First-principles data

## La2NiRhO6 (C2/m)
r²SCAN+U results
plasma frequency: 0.24 eV
rms Fermi velocity: 0.75 ×10⁵ m/s
resistivity times mean free path: 708 ×10⁻¹⁶ Ω m²
lowest plasma frequency: 0.16 eV
highest plasma frequency: 0.31 eV
resistivity times mean free path along best axis: 444 ×10⁻¹⁶ Ω m²

## Hg5SeS4 (P3m1)
hybrid DFT (HSE06) results
computed band gap: 0.08 eV

## Ta2SiC (P63/mmc)
DFT (r2SCAN) results
states at the Fermi level per eV per atom of its element (Ta 5d): 0.38
states at the Fermi level per eV per atom of its element (Si 3p): 0.22
states at the Fermi level per eV per atom of its element (C 2p): 0.084

## BaTb2Te4 (Pnma)
r²SCAN+rVV10 results
remark: 4f levels left out
gap slope with pressure: -73.3 meV/GPa
computed gap slope with log volume: 3.24 eV
computed least direct gap slope with log volume: 3.24 eV
hydrostatic bulk modulus: 44.2 GPa

## C8H12CdCl2N6O6 (P-1)
r²SCAN+rVV10 results
elastic constant (C45): 1.7 GPa
elastic constant (C46): -1.9 GPa
elastic constant (C56): -1.8 GPa

## C4H12N2O8SeU (C2/m)
r²SCAN shifted to the HSE06 gap + spin-orbit coupling results
onset of direct absorption at 1 per μm: 4.19 eV
computed onset above band gap: 0.11 eV
onset of direct absorption at 10 per μm: 4.62 eV
direct absorption at 589 nm: 0.00 per μm
efficiency of an ideal solar cell 0.5 μm thick by direct absorption: 0.0 %

## NbWB (Cmcm)
DFT (r2SCAN) results
volume: 12.9 Å³ per atom

## KAgMg2Cl6 (C2/c)
r²SCAN+rVV10 results
electrons per atom (filled shells, K 3p): 6.0
band centre from the valence band top (filled shells, K 3p): -11.74 eV
electrons per atom (filled shells, Ag 4d): 9.9
band centre from the valence band top (filled shells, Ag 4d): -1.51 eV
electrons per atom (filled shells, Cl 3p): 5.7
band centre from the valence band top (filled shells, Cl 3p): -2.33 eV

## Hf3Ru4Sb (R-3m)
DFT (r2SCAN) results
interband ε2 (3 eV): 21
interband ε2 (5 eV): 15

## MgHf3Co8 (P3m1)
DFT (r2SCAN) results
plasma frequency: 2.91 eV
rms Fermi velocity: 2.07 ×10⁵ m/s
resistivity times mean free path: 14.3 ×10⁻¹⁶ Ω m²
lowest plasma frequency: 2.74 eV
highest plasma frequency: 2.99 eV
resistivity times mean free path along best axis: 13.9 ×10⁻¹⁶ Ω m²

## SrLaAuSeS2 (Cmcm)
hybrid DFT (HSE06) results
computed least direct gap: 2.43 eV
computed band gap with spin-orbit coupling: 2.38 eV
computed least direct gap with spin-orbit coupling: 2.38 eV

## RbK2MnH6 (Fm-3m)
DFT (r2SCAN) results
volume: 15.5 Å³ per atom

## Eu2ClF3 (P-4m2)
hybrid DFT (HSE06) results
computed band gap: 2.86 eV

## Ta6RhIr (Pm-3)
DFT (r2SCAN) results
states at the Fermi level per eV per atom of its element (Ta 5d): 0.31
states at the Fermi level per eV per atom of its element (Rh 4d): 0.28
states at the Fermi level per eV per atom of its element (Ir 5d): 0.19

## La2Pt3Au4 (Fmmm)
DFT (r2SCAN) results
states at the Fermi level per eV per atom of its element (La 5d): 0.62
states at the Fermi level per eV per atom of its element (La 4f): 0.063
states at the Fermi level per eV per atom of its element (Pt 5d): 0.25
states at the Fermi level per eV per atom of its element (Au 5d): 0.060

## Ag2Au3 (I4/mmm)
DFT (r2SCAN) results
plasma frequency: 8.22 eV
rms Fermi velocity: 13.0 ×10⁵ m/s
resistivity times mean free path: 9.82 ×10⁻¹⁶ Ω m²
lowest plasma frequency: 7.50 eV
highest plasma frequency: 8.56 eV
resistivity times mean free path along best axis: 8.94 ×10⁻¹⁶ Ω m²

## LiCu3Br4 (I-42m)
r²SCAN shifted to the HSE06 gap results
onset of direct absorption at 1 per μm: 2.84 eV
computed onset above band gap: 0.02 eV
onset of direct absorption at 10 per μm: 4.75 eV
direct absorption at 589 nm: 0.00 per μm
efficiency of an ideal solar cell 0.5 μm thick by direct absorption: 6.3 %

## LiAuIn2Te4 (I-42m)
r²SCAN+rVV10 shifted to the HSE06 gap results
refractive index at 589 nm (across c): 3.46
refractive index at 589 nm (along c): 3.60

## FrAu3S2 (P-3m1)
r²SCAN+rVV10 results
electrons per atom (filled shells, Au 5d): 9.6
band centre from the valence band top (filled shells, Au 5d): -3.20 eV
electrons per atom (filled shells, S 3p): 4.7
band centre from the valence band top (filled shells, S 3p): -3.34 eV

## PaCrAl (C2/m)
DFT (r2SCAN) results
states at the Fermi level: 0.84 per eV per atom

## Ag6W3O8(TeO3)4 (C2/c)
DFT (r2SCAN) results
electron mass (at 26° from the normal to the ab plane): 3.6 m_e
electron mass (at 9° from [10−1]): 6.6 m_e
electron mass (along b): 13 m_e

## Ni3Au2In2 (R-3m)
DFT (r2SCAN) results
permittivity at 633 nm (ε1): -5.5
permittivity at 633 nm (ε2): 12

## LaAgBiSb (P4/nmm)
r²SCAN+rVV10 results
computed band gap with spin-orbit coupling: 0.00 eV

## C16H20CoN14 (P-1)
r²SCAN+rVV10 results
field gradient Vzz (Co): 16.7 ×10²¹ V/m²
field gradient's asymmetry (Co): 0.60
quadrupole coupling size (Co): 169 MHz
highest NQR line (Co): 34.9 MHz